DD-PBE0 on HSE06 geometries predicts that N on O's site next to a vacancy of Mg in MgO (Fm-3m) (charge -1, spin 1, about C2v symmetry, nucleus: Mg with 5 O at 2.03 to 2.15 Å and 1 N at 2.19 Å, 2.19 Å from the atom with the most spin, mean of 4 alike) has a CQ(²⁵Mg) of -3.19 MHz and a N↑ − N↓ in the atom's Voronoi cell of 0.010 electrons.
r2SCAN ΔSCF on r2SCAN+rVV10 geometries predicts that a surface Al atom (bonded to 3 N; 1.8 Å below the adsorbate-free surface's top heavy atom) beside intact adsorbed EtSH on AlN(0001), with three F for every four top Al atoms (coverage 1.00 per nm²) (remark: its lab check passed, but had no case like this; the slab has an unscreened polarization field; the slab's own field lowers the top's lines by roughly 0.55 eV against the substrate's; its calibration, in a metal, may not carry over; a bond of the surface opens) has a BE(Al 2p3/2) relative to E_vac of the surface prior to adsorption (single-line experimental calibration) of 80.78 eV.
rev-vdW-DF2 gives the band of the Si-H stretch of SiH bonded to three Si (2 modes per cell) beside the reacting site before the step SiH2Cl2(g) → SiH2Cl* + Cl* (at two bonded surface atoms (bare Ge and bare Ge)) on H-terminated Si(110) (apart from the reaction site) (slab model with a cell area of 1.3 nm²) (remark: not checked against measurements) an IR intensity per cell with the field normal to the surface of 25 km/mol.
rev-vdW-DF2 gives an ordered monolayer of the amine C18H39N (R-NH2 → RNH2*, R = octadecyl) on bare Pd(111) (4.36 molecules per nm², 2 per cell) (remark: this kind of calculation missed its lab check; r2SCAN+rVV10's magnetism here may be an artefact; such tilts were far too large) an average inclination of the tails to the substrate normal of 40 °.
r2SCAN with HSE06 band edges gives Ag on Zr's site in HfZrO4 (P-1) (an ordered alloy, with the pure elements as reservoirs) (remark: not checked against measurements) a ΔHf (EF = E_VBM + Eg/2) of 11.26 eV and a defect charge state q (EF at midgap) of -2 e.
DD-PBE0 on HSE06 geometries predicts that the niobium–chlorine complex (Nb_Zr–Cl_O) in monoclinic zirconia (P21/c, monoclinic) (net charge -1, electron spin 1/2, host O site with 3 bonds to Zr averaging 2.09 Å, symmetry close to C1) has a summed spin population Σρ(Cl) of 0.03 electrons, a summed spin population Σρ(Nb) of 0.83 electrons, a summed spin population Σρ(O) of 0.18 electrons and a summed spin population Σρ(Zr) of -0.04 electrons.
DFT-r2SCAN gives interstitial fluorine in Nb4N3 (I4/mmm, tetragonal) (minimum-energy configuration, F_N plus kicked-out N, F coordination 6 Nb + 6 N, off-lattice host N, μ_F from HF (reactant) and H2 (product)) (remark: not checked against measurements; the lowest interstitial has a host atom off its site, which may take a high barrier to reach) a solution energy E_sol excluding zero-point energy of 1.67 eV and a ZPE-corrected solution energy of 1.60 eV.
r2SCAN ΔSCF on r2SCAN+rVV10 geometries predicts that a C atom (in C5HF6O2; bonded to 3 F and C; C-F 1.33 to 1.34 Å, C-C 1.54 Å) of reacted hexafluoroacetylacetone (enol) (split into C5HF6O2 (on Hf) and H (on O)) on monoclinic HfO2(001) after fluorination, with 7.6 F atoms/nm² in bridge sites (areal coverage of 0.95 per square nanometer) (remark: not checked against measurements; one of several forms of this termination; the surface is metastable, as it has a lower form; other products may be lower) has a C 1s BE shift relative to the C site in gaseous H(hfac) with bonds to 3 F and C and heavy-atom neighbors at 1.32, 1.34, 1.35 and 1.54 Å of -0.73 eV, an initial-state part of the C 1s shift (relative to C bonded to 3 F and C in gaseous Hhfac, 1.32, 1.34, 1.35 and 1.54 Å from its heavy neighbours) of 0.26 eV and a final-state (screening) part of the C 1s shift (relative to C bonded to 3 F and C in gaseous Hhfac, 1.32, 1.34, 1.35 and 1.54 Å from its heavy neighbours) of -0.99 eV.
HISS predicts that As_Ga close to the Al2O3–GaAs(001) interface, GaAs As-terminated (interface 2 (lower, As-terminated GaAs (001) vs Al2O3), 2.5 Å into GaAs, site with 4 As bonds) (remark: one site in one model; shallow levels aren't counted) has a charge state with minimum formation energy at the GaAs VBM of 2 e and a favored charge state under n-type-limit conditions, EF = EC of GaAs of 0.00 e.
DFT-HSE06 gives a near-interface V_O for SiO2 on polar 4H-SiC faces, model 3 (depth 3.8 Å from interface 1 into amorphous SiO2, 4H-SiC Si face (0001), site bonded to 2 Si) (remark: one site in one model; a metastable level; includes a wider rearrangement of the stack; the carrier is trapped on other atoms nearby; its rebonding leaves an atom further out short of a bond; not converged with the cell's size; this method missed its lab check) an Et − Ev (+2/+1), 4H-SiC of 1.71 eV, an EC − ε(+2/+1) of 4H-SiC of 1.42 eV, a thermodynamic transition level ε(+2/+1) relative to the valence band maximum of amorphous SiO2 of 4.34 eV and a conduction band minimum of amorphous SiO2 minus the (+2/+1) charge transition level of 3.13 eV.
RPBE on rescaled rev-vdW-DF2 geometries gives inward sulfur diffusion at ZrSi2(021) (Si-terminated) (axes c < a < b, 1.6 S atoms/nm², from its most stable site up to 2.58 Å deep to that 2.58 to 5.16 Å deep) (remark: not checked against measurements; metastable, as a structure with a displaced host atom lies over 1 eV lower; a lower route may have been missed; the saddle leads to a state with a displaced host atom; not the effective barrier, as the route passes a lower minimum that would trap the atom) a transition-state energy relative to the initial state, excluding zero-point energy of 1.82 eV.
r2SCAN with HSE06 band edges gives an iridium-on-indium substitution in InAl3As4 (P-43m, cubic) (ordered alloy, under the most favorable growth conditions for the defect, Δμ_Ir = -1.11 eV and Δμ_In = -0.49 eV relative to the elemental phases) (remark: an unsure finite-size correction; not checked against measurements) a defect formation energy of the -4 charge state for EF at the valence band edge of 11.56 eV.
DFT-PBEsol gives the band of the antisymmetric deformation of CH3 bonded to Sn (4 modes per cell) at the reacting site after the step O-SnMe3* + H2O → O-SnMe2(OH)* + CH4 (earlier: SnMe4 binds at O-H and loses Me as CH4) on amorphous InGaZnO4 with a surface OH density of 6.9 nm⁻² (slab model with a cell area of 1.2 nm²) (remark: not checked against measurements; one small patch, and a learned potential made the glass; another conformer than in r2SCAN+rVV10; the product may have lower forms; rough, from few k-points) an infrared band strength per cell, summed over the two in-plane axes of 7.9 km/mol.
HISS predicts that zinc on the hafnium site near the interface of a-HfO2 on a-InGaZn4O7 (at a depth of 5.9 Å in amorphous HfO2 from interface 1, 6-fold coordinated by O) (remark: one site in one model; shallow levels aren't counted; includes a wider rearrangement of the stack) has an equilibrium charge state for EF = E_VBM of a-InGaZn4O7 of 0.00 e and a charge state of lowest formation energy at the conduction band minimum of amorphous InGaZn4O7 of -2 e.
ωB97M-V//ωB97X-D3(BJ) gives the gas-phase dissociation SbMe2(OiPr)⁺ → SbMe2 + OiPr⁺ (rearranged) (remark: not checked against measurements) a 0 K dissociation energy of 0.57 eV.
RPBE//r2SCAN+rVV10 gives a neutral B atom on Al's site in N-adatom 2×2 surface of AlN(0001), covered with H (1.00 nm² simulation cell) (remark: r2SCAN+rVV10 missed its lab check; includes a rearrangement of the surface; the dopant has lost some of that site's bonds) an E_seg from atomic layer 5 to a surface-layer site carrying an adatom (negative if favourable) of 0.07 eV and a segregation energy E_seg in the third atomic layer relative to the fifth (negative if favourable) of -0.61 eV.